DFT results

## amorphous InGaZnO4 (cooled at 270 K/ps), In atom (neighbours O at 2.04, 2.05, 2.11, 2.20 and 2.36 Å; nearest metal Zn at 3.06 Å; 4.36 Å from the defect) at interstitial H (charge 0; as H on metal; nearest metals Zn at 1.8 Å, In at 2.1 Å, In at 2.7 Å, Ga at 3.2 Å and In at 3.5 Å)
LAK on r2SCAN geometries results
remark: a learned potential made the glass; the structure isn't a minimum in HSE06; the isotropic part lacks core polarization; this form is never the stable one in HSE06
¹¹⁵In isotropic hyperfine coupling constant: -41.4 MHz
smallest-magnitude principal value of the ¹¹⁵In hyperfine tensor: -39.4 MHz
second-strongest principal hyperfine coupling to the indium-115 nucleus: -42.0 MHz
¹¹⁵In hyperfine coupling tensor principal component (largest in magnitude): -42.9 MHz